Computed values

* Al1 Fe5 Si4 [No. 123]: G0W0 from r2SCAN inelastic lifetime τ of 2 eV electrons in the G0W0 approximation 8.5 fs, G0W0 electron inelastic mean free path at 2 eV 4.2 nm, G0W0 electron inelastic mean free path at 5 eV 1.8 nm, inelastic lifetime τ of 2 eV holes in the G0W0 approximation 5.9 fs, inelastic mean free path (IMFP) of 2 eV holes from G₀W₀ 0.9 nm
* Ca3 N1 Ni1 [No. 63], start: r²SCAN: G0W0 from r2SCAN inelastic lifetime τ of 2 eV electrons in the G0W0 approximation 2.9 fs, G0W0 electron inelastic mean free path at 2 eV 0.9 nm, inelastic lifetime τ of 2 eV holes in the G0W0 approximation 3.9 fs, inelastic mean free path (IMFP) of 2 eV holes from G₀W₀ 0.5 nm, G0W0 electron inelastic mean free path at 5 eV 0.4 nm
* Au1 Ge1 [No. 63]: G0W0 from r2SCAN inelastic lifetime τ of 2 eV electrons in the G0W0 approximation 9.6 fs, G0W0 electron inelastic mean free path at 2 eV 9.4 nm, G0W0 electron inelastic mean free path at 5 eV 2.5 nm, inelastic lifetime τ of 2 eV holes in the G0W0 approximation 8.9 fs, inelastic mean free path (IMFP) of 2 eV holes from G₀W₀ 5.9 nm
* CdIn [P4/nmm]: G0W0 from r2SCAN inelastic lifetime τ of 2 eV electrons in the G0W0 approximation 12.7 fs, G0W0 electron inelastic mean free path at 2 eV 19.5 nm, G0W0 electron inelastic mean free path at 5 eV 4.2 nm, inelastic lifetime τ of 2 eV holes in the G0W0 approximation 11.4 fs, inelastic mean free path (IMFP) of 2 eV holes from G₀W₀ 15.3 nm
* rock salt NbC: G0W0 from r2SCAN inelastic lifetime τ of 2 eV electrons in the G0W0 approximation 7.8 fs, G0W0 electron inelastic mean free path at 2 eV 4.6 nm, G0W0 electron inelastic mean free path at 5 eV 2.4 nm, inelastic lifetime τ of 2 eV holes in the G0W0 approximation 13.3 fs, inelastic mean free path (IMFP) of 2 eV holes from G₀W₀ 9.1 nm
* B19 WIr [No. 51]: G0W0 from r2SCAN inelastic lifetime τ of 2 eV electrons in the G0W0 approximation 11.4 fs, G0W0 electron inelastic mean free path at 2 eV 4.7 nm, G0W0 electron inelastic mean free path at 5 eV 1.6 nm, inelastic lifetime τ of 2 eV holes in the G0W0 approximation 7.6 fs, inelastic mean free path (IMFP) of 2 eV holes from G₀W₀ 2.9 nm
* NbTe3 [Cmcm]: G0W0 from r2SCAN inelastic lifetime τ of 2 eV electrons in the G0W0 approximation 7.4 fs, G0W0 electron inelastic mean free path at 2 eV 2.0 nm, G0W0 electron inelastic mean free path at 5 eV 1.4 nm, inelastic lifetime τ of 2 eV holes in the G0W0 approximation 5.6 fs, inelastic mean free path (IMFP) of 2 eV holes from G₀W₀ 1.7 nm
* As1 Te2 [No. 164]: G0W0 from r2SCAN inelastic lifetime τ of 2 eV electrons in the G0W0 approximation 9.3 fs, G0W0 electron inelastic mean free path at 2 eV 11.4 nm, G0W0 electron inelastic mean free path at 5 eV 2.4 nm, inelastic lifetime τ of 2 eV holes in the G0W0 approximation 6.2 fs, inelastic mean free path (IMFP) of 2 eV holes from G₀W₀ 8.1 nm
* P1 S3 V5 [No. 8], start: r²SCAN: G0W0 from r2SCAN inelastic lifetime τ of 2 eV electrons in the G0W0 approximation 4.6 fs, G0W0 electron inelastic mean free path at 2 eV 0.5 nm, inelastic lifetime τ of 2 eV holes in the G0W0 approximation 4.8 fs, inelastic mean free path (IMFP) of 2 eV holes from G₀W₀ 0.8 nm, G0W0 electron inelastic mean free path at 5 eV 0.4 nm
* O4 Ti1 W1 [No. 12], start: r²SCAN: G0W0 from r2SCAN inelastic lifetime τ of 2 eV electrons in the G0W0 approximation 1.1 fs, G0W0 electron inelastic mean free path at 2 eV 0.2 nm, inelastic lifetime τ of 2 eV holes in the G0W0 approximation 2.3 fs, inelastic mean free path (IMFP) of 2 eV holes from G₀W₀ 0.4 nm, G0W0 electron inelastic mean free path at 5 eV 0.2 nm
* Ge3 Se4 [No. 166], start: r²SCAN: G0W0 from r2SCAN inelastic lifetime τ of 2 eV electrons in the G0W0 approximation 15.4 fs, G0W0 electron inelastic mean free path at 2 eV 6.3 nm, inelastic lifetime τ of 2 eV holes in the G0W0 approximation 4.9 fs, inelastic mean free path (IMFP) of 2 eV holes from G₀W₀ 2.7 nm, G0W0 electron inelastic mean free path at 5 eV 1.3 nm
* Hf3 Mg1 S6 [No. 148]: G0W0 from r2SCAN inelastic lifetime τ of 2 eV electrons in the G0W0 approximation 1.7 fs, G0W0 electron inelastic mean free path at 2 eV 0.9 nm, G0W0 electron inelastic mean free path at 5 eV 0.7 nm, inelastic lifetime τ of 2 eV holes in the G0W0 approximation 20.8 fs, inelastic mean free path (IMFP) of 2 eV holes from G₀W₀ 6.8 nm
* monoclinic TaTe₂ [No. 12]: G0W0 from r2SCAN inelastic lifetime τ of 2 eV electrons in the G0W0 approximation 6.0 fs, G0W0 electron inelastic mean free path at 2 eV 1.6 nm, G0W0 electron inelastic mean free path at 5 eV 1.1 nm, inelastic lifetime τ of 2 eV holes in the G0W0 approximation 5.8 fs, inelastic mean free path (IMFP) of 2 eV holes from G₀W₀ 2.0 nm
* Ag3Zn2In [P-3m1]: G0W0 from r2SCAN inelastic lifetime τ of 2 eV electrons in the G0W0 approximation 18.6 fs, G0W0 electron inelastic mean free path at 2 eV 23.3 nm, G0W0 electron inelastic mean free path at 5 eV 4.7 nm, inelastic lifetime τ of 2 eV holes in the G0W0 approximation 15.9 fs, inelastic mean free path (IMFP) of 2 eV holes from G₀W₀ 17.5 nm
* Au4Sn [R-3m], start: r²SCAN: G0W0 from r2SCAN inelastic lifetime τ of 2 eV electrons in the G0W0 approximation 16.3 fs, G0W0 electron inelastic mean free path at 2 eV 16.0 nm, inelastic lifetime τ of 2 eV holes in the G0W0 approximation 21.9 fs, inelastic mean free path (IMFP) of 2 eV holes from G₀W₀ 20.3 nm, G0W0 electron inelastic mean free path at 5 eV 3.8 nm
* Ag3 Sn1 [No. 194]: G0W0 from r2SCAN inelastic lifetime τ of 2 eV electrons in the G0W0 approximation 17.5 fs, G0W0 electron inelastic mean free path at 2 eV 17.9 nm, G0W0 electron inelastic mean free path at 5 eV 3.7 nm, inelastic lifetime τ of 2 eV holes in the G0W0 approximation 10.2 fs, inelastic mean free path (IMFP) of 2 eV holes from G₀W₀ 7.8 nm